Calculated properties

| crystal | space group | case | functional | remark | result |
|---|---|---|---|---|---|
| the gas-phase reaction AuCl(thf) → AuCl + THF | - | thf: tetrahydrofuran | a collision-limit estimate on ωB97M-V//PBE0-D3(BJ) | not checked against measurements | log10 of an upper bound on the high-pressure rate constant in s⁻¹ at 200 °C 3.2; log10 of an upper bound on the high-pressure rate constant in s⁻¹ at 300 °C 5.8; log10 of an upper bound on the high-pressure rate constant in s⁻¹ at 400 °C 7.5 |
| the reaction SiBrI* → SiBr* + I* on Si/Ti-terminated C54-TiSi2(131) (axes a < b < c) | - | - | harmonic transition-state theory on r2SCAN+rVV10//rev-vdW-DF2 | the same calculation in rev-vdW-DF2 missed its lab check on barriers; a bond is so stretched that an adsorbate may be little more than its pieces; a lower path, on which other bonds change too, may exist; the barrier may be far too high, as the path may not begin at the reactant's lowest pose; the path may not begin at the reactant's pose | log10(k<sub>1</sub>/s⁻¹), forward step, T = 200 °C -1.1; log10(k<sub>1</sub>/s⁻¹), forward step, T = 300 °C 1.4; log10(k<sub>1</sub>/s⁻¹), forward step, T = 400 °C 3.1 |
| β-MoSi2 | P6222 | interstitial Cl | DD-RSH-CAM | - | nearest-neighbour Cl–Si distance, charge state +1 2.13 Å; nearest-neighbour Cl–Si distance, charge state -1 2.07 Å |
| Al(C<sub>2</sub>H<sub>5</sub>)<sub>3</sub>I adsorbed at the Al-terminated γ-TiAl(110) surface | - | - | rev-vdW-DF2 | this method missed its lab check | energy of formation from Al(s), CH<sub>4</sub>(g), HI(g) and H<sub>2</sub>(g) 2.00 eV |
| gaseous BF(OH)⁺ | - | singlet, cation of: fluoro(hydroxo)boron | ωB97X-D3(BJ) | - | harmonic frequency 1 of 6 (lowest to highest) 411 cm^-1; harmonic frequency 2 of 6 (lowest to highest) 467 cm^-1; harmonic frequency 3 of 6 (lowest to highest) 502 cm^-1; harmonic frequency 4 of 6 (lowest to highest) 1061 cm^-1; harmonic frequency 5 of 6 (lowest to highest) 2109 cm^-1; harmonic frequency 6 of 6 (lowest to highest) 3772 cm^-1 |
| CoSi<sub>2</sub>(111) (bare, Si-Co-Si termination) | - | surface Si atom (bonded to 3 Co and 2 Si, and to O of the adsorbate; 0.1 Å below the adsorbate-free surface's top heavy atom) beside intact adsorbed OH, coverage 0.91 per nm² | r2SCAN on r2SCAN+rVV10 geometries | - | ground-state Bader charge of Si 1.16 e; Bader charge of Si with the core hole (hole charge included) 0.33 e |
| trivalent Si center back-bonded to two N atoms and one O atom near the Si(001)/Si<sub>4</sub>O<sub>5</sub>N<sub>2</sub> interface | - | 1.9 Å into the amorphous Si4O5N2 from interface 1, total charge 0, reaction: Si• + H2O → Si-OH + H | r2SCAN | one path at one site in one model; an end point may not be fully relaxed; the path dips below its start; not checked against measurements | initial-state energy on the reaction path, measured from the bare neutral dangling bond and isolated H<sub>2</sub>O -0.43 eV |
| Te-substitutional Ge in freestanding ML 2H-MoTe<sub>2</sub> | - | - | dielectric-dependent range-separated hybrid r2SCAN | the defect holds the carrier little better than the perfect sheet does; such values missed their lab check | double acceptor level (−/2−) above E<sub>v</sub> 2.04 eV; double acceptor level (−/2−) below E<sub>c</sub> -0.13 eV; Fermi-level position of the -1/-2 charge-state transition, with the vacuum level as zero -3.36 eV |
| layer of adsorbed CN on N-terminated ε-TaN(10-11) | - | 1.12 nm² cell | optB88-vdW//rev-vdW-DF2 | not checked against measurements; at best metastable in rev-vdW-DF2; a forced packing, past saturation; lies above a mixture of thinner and denser layers in rev-vdW-DF2 | average formation energy ΔE<sub>form</sub> per adsorbed species at 11.6 adsorbates/nm², with gaseous CH<sub>4</sub>, NH<sub>3</sub> and H<sub>2</sub> as references 2.53 eV |
| amorphous Ga-Zn oxide (Ga:Zn = 2:1) | - | Ga atom (neighbours O at 1.81, 1.87, 1.99 and 2.02 Å; nearest metal Ga at 3.05 Å; 1.84 Å from the defect) at an O vacancy (charge +1; the missing O was bonded to 3 Ga; nearest metals Ga at 1.8 Å, Ga at 1.8 Å, Ga at 2.6 Å, Ga at 3.5 Å and Ga at 3.5 Å) | HSE06 on r2SCAN geometries | not checked against measurements; a learned potential made the glass; this method's Ga and In couplings were 30 to 70% too small in two measured radicals; the isotropic part lacks core polarization; this form is never the stable one in HSE06 | isotropic hyperfine coupling a<sub>iso</sub> of gallium-69 231 MHz; gallium-69 principal hyperfine value of least magnitude 214 MHz; principal ⁶⁹Ga HFCC (middle in magnitude) 216 MHz; largest-magnitude ⁶⁹Ga A-tensor principal component 262 MHz |
| monoclinic (P21/c) HfO2 with Ti on 6.25% of the cation sites | - | clamped to the polar phase's (111) plane at +2% biaxial strain, in its own lowest orientation, one quasi-random Hf30Ti2O64 cell | r2SCAN+rVV10 | not checked against measurements | shortest cell edge in the pseudocubic setting 4.915 Å; intermediate pseudocubic lattice constant 5.085 Å; longest pseudocubic lattice constant 5.281 Å |
| gaseous As(SH)3⁻ | - | doublet, anion of: tris(sulfanyl)arsine | ωB97X-D3(BJ) | - | ZPE correction 0.742 eV; lowest harmonic vibrational wavenumber 32 cm^-1; max. harmonic vib. freq. 2747 cm^-1 |
| free pair of neutral oxygen and bismuth atoms | - | lowest electronic state found, positive if the Bi end is positive | scalar-relativistic r2SCAN | - | net electric dipole at a pair distance of 0.2 Å 0.86 D; net electric dipole at a pair distance of 0.25 Å 0.62 D; net electric dipole at a pair distance of 0.3 Å 0.60 D; net electric dipole at a pair distance of 0.35 Å 0.64 D; net electric dipole at a pair distance of 0.4 Å 0.39 D; net electric dipole at a pair distance of 0.45 Å 1.00 D |
| wurtzite AlN:Mg,Zr (25 cation% Mg, 25 cation% Zr, substituted as whole cation columns along c) | - | stress-free, Al24Mg12Zr12N48 cell | r2SCAN+rVV10 | - | c-axis longitudinal speed of sound under open-circuit conditions 8.14 km/s |
| electron-impact ion-pair formation from gas-phase ZnCl(O<sub>2</sub>CH) yielding ZnCl⁻ and rearranged O<sub>2</sub>CH⁺ | - | - | B2GP-PLYP-D3(BJ)//ωB97X-D3(BJ) | not checked against measurements | thermochemical onset at 0 K 9.78 eV |
| Pca2_1 ZrO<sub>2</sub>(001) ferroelectric capacitor with RhAl(110) top and bottom electrodes in short circuit | - | 8 cation planes thick, CsCl-type RhAl strained to fit the film, abrupt single-domain model, polarization counted from cubic fluorite, planes counted from the interface that the polarization points away from | r2SCAN+rVV10 | not checked against measurements | DOS at the Fermi level in cation layer 1 0.051 per eV per cation; DOS at the Fermi level in cation layer 2 0.0022 per eV per cation; DOS at the Fermi level in cation layer 3 0.00014 per eV per cation; DOS at the Fermi level in cation layer 4 1.3e-05 per eV per cation; DOS at the Fermi level in cation layer 5 2.8e-05 per eV per cation; DOS at the Fermi level in cation layer 6 0.00036 per eV per cation |
| amorphous WO<sub>3</sub> with an OH density of 4.1 nm⁻², as a model of native W oxide | - | reaction O-H* + MoO2Cl2 → O-MoO2Cl* + HCl at a full inhibitor layer of bis(dimethylamino)dimethylsilane (bound by SiMe2(NMe2)2 + 2 H* → SiC4H13N* + C2H7N; 2.0 per nm²), less one molecule per cell,, 1.46 nm² cell | optB88-vdW//r2SCAN+rVV10 | not checked against measurements; from a constrained structure, not a true saddle; one patch of a glass that a learned potential made | transition-state energy relative to the separated reactants -0.87 eV; barrier height measured from the adsorbed state 0.49 eV; ΔE‡ shift of the TS level by the inhibitor (inhibited − uninhibited, best site on each) -0.59 eV |
| the gas-phase dissociative electron attachment e⁻ + Li(MeCp) → Li + MeCp⁻ | - | - | ωB97M-V//ωB97X-D3(BJ) | not checked against measurements | thermochemical onset at 0 K 1.93 eV |
| aqueous [Hf(C<sub>5</sub>H<sub>7</sub>O<sub>2</sub>)(OH)(H<sub>2</sub>O)<sub>4</sub>]²⁺ ion | - | pentagonal bipyramidal, singlet, ligand bound by 2 carbonyl O; ligand, in any protonation state: acetylacetonate | B3LYP-D4/C-PCM with no outer waters | - | shortest bond length from Hf to the ligand's carbonyl O 2.115 Å; longest bond length from Hf to the ligand's carbonyl O 2.126 Å; Hf–O<sub>OH</sub> distance 1.925 Å; min. Hf–water bond length 2.260 Å; d<sub>max</sub>(Hf–OH2) 2.305 Å |
| Ruddlesden-Popper Sr5Ti4O13 | - | (001) film at +2% biaxial strain, space group Cmc21, the ideal Ruddlesden-Popper cell's axes a ≤ b | r2SCAN+rVV10 | this method missed its lab check; the cell is polar, so this may be a frozen ferroelectric's response; r2SCAN+rVV10 missed a lab check of how strain shifts anatase's soft mode | frequency of the a-polarised soft phonon 122 cm^-1; soft-mode frequency (E ∥ b) 122 cm^-1; soft-mode frequency along the c axis 173 cm^-1; relative contribution of the soft mode to the lattice dielectric constant along a 0.33; soft-mode fraction of the ionic dielectric tensor component ε<sub>ion</sub>,bb 0.33; soft-mode fraction of the ionic dielectric constant along c 0.20 |
| cubic InP | F-43m, No. 216 | in tension along [110], other stresses relaxed | r2SCAN | - | separation of the indium–phosphorus neighbours most extended by the load at 0% applied tensile strain 2.558 Å; separation of the indium–phosphorus neighbours most extended by the load at 1% applied tensile strain 2.565 Å; separation of the indium–phosphorus neighbours most extended by the load at 2.5% applied tensile strain 2.575 Å; separation of the indium–phosphorus neighbours most extended by the load at 5% applied tensile strain 2.596 Å; separation of the indium–phosphorus neighbours most extended by the load at 7.5% applied tensile strain 2.618 Å; separation of the indium–phosphorus neighbours most extended by the load at 10% applied tensile strain 2.642 Å |
| free pair of neutral nitrogen and thallium atoms | - | lowest electronic state found, relative to the separate atoms | scalar-relativistic CCSD(T) | not checked against measurements | pair potential V(r) at r = 0.2 Å 8914.8 eV; pair potential V(r) at r = 0.25 Å 5544.2 eV; pair potential V(r) at r = 0.3 Å 3611.5 eV; pair potential V(r) at r = 0.35 Å 2432.8 eV; pair potential V(r) at r = 0.4 Å 1702.5 eV; pair potential V(r) at r = 0.45 Å 1228.8 eV |
| α-OSn | P4/nmm, No. 129 | Ti<sub>Sn</sub> | r2SCAN+rVV10 | - | nearest-neighbour Ti–O distance, charge state +1 1.95 Å; Ti dopant offset from the lattice site at q = +1 0.47 Å |
| Si | - | Br<sub>Si</sub>, charge +1, no free-carrier scattering, 1e20 defects/cm³ | PBEsol (partly with r2SCAN force constants) + T-matrix and Boltzmann transport | the same calculation in r2SCAN missed its lab check on dopants that give free carriers; rough, as its electronic state depends on the k-points | ⟨τ<sub>ph</sub>-def⁻¹⟩ at 1 THz (IFC perturbation only) 0.56 ns⁻¹; ⟨τ<sub>ph</sub>-def⁻¹⟩ at 1.5 THz (IFC perturbation only) 3.1 ns⁻¹; ⟨τ<sub>ph</sub>-def⁻¹⟩ at 2 THz (IFC perturbation only) 12 ns⁻¹; ⟨τ<sub>ph</sub>-def⁻¹⟩ at 3 THz (IFC perturbation only) 230 ns⁻¹; ⟨τ<sub>ph</sub>-def⁻¹⟩ at 4 THz (IFC perturbation only) 170 ns⁻¹; ⟨τ<sub>ph</sub>-def⁻¹⟩ at 6 THz (IFC perturbation only) 110 ns⁻¹ |
| the reactant complex of the gas-phase oxidative addition MoCp(CO)(NO) + HI → MoHCpI(CO)(NO) | - | singlet | ωB97X-D3(BJ) (ωB97X-V for some structures) | - | entropy relative to the separated reactants at 298 K and 1 bar -141.4 J/(mol K) |
| β-Si<sub>3</sub>N<sub>4</sub>(0001) with mixed NH<sub>2</sub> (6.0 per nm²) and NH (6.0 per nm²) termination | - | reaction Hf-N-H* + BCl3 → Hf-N-BCl2* + HCl (next cycle's ligand exchange; following N-H* + HfCl4 → N-HfCl3* + HCl and then N-HfCl3* + NH3 → N-HfCl2(NH2)* + HCl and then N-HfCl2(NH2)* + NH3 → N-HfCl(NH2)2* + HCl and then N-HfCl(NH2)2* + NH3 → N-Hf(NH2)3* + HCl; the grafted Hf is bonded to one N and two NH2 of the surface), 1.50 nm² cell | transition-state theory on rev-vdW-DF2//r2SCAN+rVV10 | r2SCAN+rVV10 missed its lab check on barriers; the products lie above the transition state | lg(k/s⁻¹), intermediate → TS, at 100 °C 4.7; lg(k/s⁻¹), intermediate → TS, at 200 °C 6.7; lg(k/s⁻¹), intermediate → TS, at 300 °C 8.0; lg(k/s⁻¹), intermediate → TS, at 400 °C 8.9 |
| V/1T-SnS<sub>2</sub> monolayer with one upper-face S monovacancy (one V atom, no substrate) | - | where it lands from above, in a periodic sheet of 47 atoms | HSE06+rVV10 on r2SCAN+rVV10 geometries | - | HOMO energy relative to the vacuum level on the atom's side -6.46 eV; absolute LUMO level on the vacuum scale, atom side -4.95 eV |
| elementary step CH<sub>2</sub>OH* + * → CH<sub>2</sub>* + OH* on Ni(111) | - | - | rev-vdW-DF2 | this method missed its lab check | activation barrier relative to the adsorbed reactant 0.63 eV |
| reaction SiHFBr<sub>2</sub>(g) + e⁻ → SiHFBr⁻(g) + Br(g) | - | - | ωB97M-V//ωB97X-D3(BJ) | not checked against measurements | thermochemical onset at 0 K 1.74 eV |
| Ru(0001) with a 1,5-cyclooctadiene adlayer | - | 1.59 nm² cell, cod: 1,5-cyclooctadiene | r2SCAN+rVV10//rev-vdW-DF2 | not checked against measurements | adsorption energy per adsorbate averaged over the adlayer, 0.6 per square nanometre, negative if bound -2.91 eV; adsorption energy per adsorbate averaged over the adlayer, 1.3 per square nanometre, negative if bound -2.75 eV; adsorption energy per adsorbate averaged over the adlayer, 1.9 per square nanometre, negative if bound -2.63 eV; adsorption energy per adsorbate averaged over the adlayer, 3.1 per square nanometre, negative if bound -1.99 eV |
| free-standing (101) slab of polar orthorhombic (Pca21) Hf<sub>0.5</sub>Zr<sub>0.5</sub>O<sub>2</sub> with 8 cation layers | - | polar axis c, Hf and Zr in alternate planes, with 3 × (O replaced by 2 F) on each face per 37 Å² cell | r2SCAN+rVV10 | not checked against measurements | mean bond length of F bound to 2 cations (inside the film) 2.17 Å; mean Bader charge of F bound to 2 cations (inside the film) -0.80 e; mean bond length of F bound to 3 cations (inside the film) 2.30 Å; mean Bader charge of F bound to 3 cations (inside the film) -0.81 e |
| an extra Cu atom in hydrogenated amorphous silicon, with 10% H | - | charge 0, mean over cells' lowest sites | HSE06 on r2SCAN geometries | not checked against measurements; a learned potential made the glass; charge or spin leaves the guest in some cells; the glass settled further in some cells | solution energy referenced to the isolated Cu atom -2.87 eV |